Calculated properties

The etch step (*Ge)SiCl3 + *Ge-Cl → *Ge-*Ge + SiCl4(g), where the two that stay were already bonded before the step (SiCl4 leaving, with a neighbour's Cl; once the site has reacted with 2 HCl) on Si0.5Ge0.5(100)(2×1) with two Cl per dimer (one on each atom) (Si site, reactant r(Si-Cl) = 2.03, 2.03, 2.04 Å and r(Si-Ge) = 2.43 Å, rupture of the 2.43 Å bond, A_cell = 1.22 nm²) was studied in HSE06-D3(BJ)//r2SCAN+rVV10 with a ωB97M-V cluster correction (remark: r2SCAN+rVV10 missed its lab check on barriers; includes the strain of a crowded layer; may include the relief of strain in an etched pit; one random arrangement of the alloy), where its activation energy of the reverse reaction starting from the adsorbed products equals 1.09 eV.

Within r2SCAN+rVV10, an O vacancy near the interface of orthorhombic Hf0.5Zr0.5O2(100) on amorphous SiO2 (5.0 Å into the amorphous SiO2 from interface 1, total charge 0, reaction: Si-Si + a free H atom → Si• + H-Si, or a bridge of H) (remark: one path at one site in one model; may include a change elsewhere in the stack; not checked against measurements) is found to have a barrier height for the reverse reaction of 1.53 eV.

The etch step (*O)SiF3 + HF(g) + H2O(g) → *OH + H2O(g) + SiF4(g) (HF breaking the last Si-O back bond, with H2O as the proton's relay; once the site has reacted with 2 HF) on a-SiO2 (1.4 free OH nm⁻²) (Si site, reactant r(Si-F) = 1.56, 1.57, 1.58 Å and r(Si-O) = 1.59 Å, rupture of the 1.59 Å bond, A_cell = 1.45 nm²) was studied in RPBE//r2SCAN+rVV10 (remark: r2SCAN+rVV10 missed its lab check on barriers; a higher saddle may lie on the way; one patch of a glass that a learned potential made; one site of one small amorphous model; the saddle covers only a later part of the step; the saddle covers only part of the step; the surface is metastable, as it has a lower form), where its activation energy of the reverse reaction starting from the adsorbed products equals 0.80 eV.

Within rev-vdW-DF2//r2SCAN+rVV10, the etch step *W + *F → WF(g) (the W is an adatom, and takes F from the terrace) on W(110) with 0.9×10¹⁴ cm⁻² F adsorbed on the terrace (lateral cell area of 1.13 nm²) (remark: not checked against measurements; a higher saddle may lie on the way; a structure isn't fully relaxed; the saddle may be that of another motion) is found to have an activation energy of the reverse reaction, measured from the adsorbed products of 0.24 eV.

V_O defect in the interface region of a-Al2O3 on a-InGaZn4O7 (1.3 Å into the amorphous Al2O3 from interface 2, total charge +2, reaction: H in the O vacancy + H on a nearby anion → the vacancy + H2) was studied in HISS (remark: one path at one site in one model; may include a change elsewhere in the stack; not checked against measurements), where its barrier height for the reverse reaction equals 1.20 eV.

a dangling bond on a Ge atom bound to three Si atoms in the vicinity of the unstrained Si0.75Ge0.25(001)–SiO2 interface (0.5 Å into the Si0.75Ge0.25 from interface 2, total charge +1, reaction: Ge-H + H in a bond of the channel → bare Ge + H2) was studied in HISS (remark: one path at one site in one model; the same calculation in HSE06 missed its lab check), where its barrier height for the reverse reaction equals 0.84 eV.

Within r2SCAN+rVV10, the •Si≡C3 defect near the interface of SiO2 on polar-face 4H-SiC in model 3 (0.6 Å into the 4H-SiC from interface 1, the Si face, (0001), of 4H-SiC against SiO2, total charge 0, reaction: Si• + H2 → Si-H + H) (remark: one path at one site in one model; the released atom ends up bonded, not free; the same calculation in HSE06 missed its lab check) is found to have a barrier height for the reverse reaction of 2.13 eV.

The etch step (*N)SnF3 + HCl(g) → *NH + SnClF3(g) (HCl breaking the last Sn-N back bond; once the site has reacted with 2 HF; Sn in place of the reacting Si atom; the site also has a dative bond to *NH; the site also has a dative bond to *NH2) on β-Si3N4(0001) slab capped with 6.0 NH2/nm² and 6.0 NH/nm² (periodic slab with a lateral area of 1.50 nm²) was studied in HSE06-D3(BJ)//r2SCAN+rVV10 (remark: r2SCAN+rVV10 missed its lab check on barriers; a higher saddle may lie on the way; the saddle covers only a later part of the step; the saddle covers only part of the step), where its activation energy of the reverse reaction starting from the adsorbed products equals 1.53 eV.

a Ga dangling bond (backed by three N) near the interface of Si3N4 on the polar faces of Al0.25Ga0.75N (0.6 Å into the Al0.25Ga0.75N from interface 1, the metal face, (0001), of Al0.25Ga0.75N against Si3N4, total charge 0, reaction: Ga• + H2 → Ga-H + H) was studied in RPBE (remark: one path at one site in one model; the released atom ends up bonded, not free; an end point may not be fully relaxed; more than one step, with one saddle converged; not checked against measurements), where its barrier height for the reverse reaction equals 0.02 eV.

Within HISS, a Si dangling bond (backed by three Si, a centre of the Pb family) near the interface of Si(001)/Si2N2O interface (0.8 Å into the Si from interface 1, total charge 0, reaction: Si• + HF → Si-F + H) (remark: one path at one site in one model; the released atom ends up bonded, not free; an end point may not be fully relaxed; not checked against measurements) is found to have a barrier height for the reverse reaction of 2.12 eV.

The etch step (*Si)SiCl3 + Cl(g) → *Si• + SiCl4(g) (Cl• breaking the last Si-Si back bond; once the site has reacted with 2 Cl2) on (2×1) Si(100) with Cl on every dimer atom, one each (lateral cell area of 1.18 nm²) was studied in rev-vdW-DF2//r2SCAN+rVV10 (remark: r2SCAN+rVV10 missed its lab check on barriers; includes the strain of a crowded layer; its electronic state is in doubt; semilocal DFT tends to lower or remove radicals' barriers), where its activation energy of the reverse reaction, measured from the adsorbed products equals 4.44 eV.

Within HISS, an ordinary near-interface As–As bond in Al2O3/In0.5Ga0.5As(001) (As-terminated substrate) (1.2 Å into the In0.5Ga0.5As from interface 2, the lower As-terminated (001) face of In0.5Ga0.5As against Al2O3, total charge 0, reaction: As-As + H2O → As-OH + H-As) (remark: one path at one site in one model; an end point may not be fully relaxed; the end is hardly a minimum; more than one step, with one saddle converged; not checked against measurements) is found to have a barrier height for the reverse reaction of 0.05 eV.